First-principles data

(100)-oriented TiAg surface (P4/nmm, tetragonal), film thickness 4.3 Å; DFT-PBE; mean density of states in a window of roughly ±0.2 eV centred on E_F: 1.339 states/eV per atom
dhcp Co (P63/mmc, hexagonal); DFT-PBEsol; mean density of states in a window of roughly ±0.2 eV centred on E_F: 0.907 states/eV per atom; mean Fermi velocity ⟨v_F⟩: 3.208 10⁵ m/s; electron spin polarization in an energy window around E_F: -65.29 %; highest spin magnetic moment among all atomic sites: 1.595 Bohr magnetons; vs experimental value: Co (phase not stated): ordered moment = 1.71 μB (for Co, net of 3d and 4s parts, neutron diffraction)
L12 TiPt3 (Pm-3m), (111) surface, 11.3 Å film; DFT-PBEsol; mean density of states in a window of roughly ±0.2 eV centred on E_F: 0.444 states/eV per atom
InAlCO (P3m1), (11-20) surface, 8.5 Å film; PBE+D3(BJ); mean density of states in a window of roughly ±0.2 eV centred on E_F: 0.150 states/eV per atom
(100)-oriented WMo5 surface (P2/m, monoclinic), film thickness 10.9 Å; DFT-PBE; mean density of states in a window of roughly ±0.2 eV centred on E_F: 0.591 states/eV per atom
(11-20)-oriented TiP surface (P63/mmc, hexagonal), film thickness 5.2 Å; DFT (LDA); mean density of states in a window of roughly ±0.2 eV centred on E_F: 0.613 states/eV per atom
(100)-oriented D022 TaAl3 surface, film thickness 11.5 Å; DFT-r2SCAN; mean density of states in a window of roughly ±0.2 eV centred on E_F: 0.374 states/eV per atom
Cr2In (I4/mmm), (110) surface, 8.5 Å film; DFT-r2SCAN; mean density of states in a window of roughly ±0.2 eV centred on E_F: 0.601 states/eV per atom